Calculated properties

ordered Cs0.5Rb0.5F (P4/mmm); PET-MAD-S 1.6+D3(BJ) (machine-learned potential); lowest optical phonon at the zone centre (negative if imaginary): 24.39 cm⁻¹
Cs2Li2MgZnS4 (C222); r2SCAN meta-GGA; volume: 24.0 Å³ per atom
Na2CdI4 (Cmmm); r2SCAN+D4; formation energy: -1.34 eV per atom
NbIrCo2 (P4/mmm), under biaxial strain of +0.8% in the (110) plane; HSE06 hybrid DFT; lowest optical phonon at the zone centre (negative if imaginary): 151.8 cm⁻¹